Simulation summary

[HSE06] rhombohedral KBiHf2O6 (space group R3): onset of strong absorption (10 per μm) = 5.283 eV, reflectance at 589 nm = 11.89 %, refractive index at 589 nm = 2.052, extinction coefficient at 589 nm = 0.000, refractive index at 193 nm = 2.725, extinction coefficient at 193 nm = 0.785
[PBE0] orthorhombic ordered Sc0.25Ga0.5Al0.25N (space group Pmm2): onset of strong absorption (10 per μm) = 5.265 eV, reflectance at 589 nm = 14.39 %, refractive index at 589 nm = 2.223, extinction coefficient at 589 nm = 0.000, refractive index at 193 nm = 3.259, extinction coefficient at 193 nm = 0.760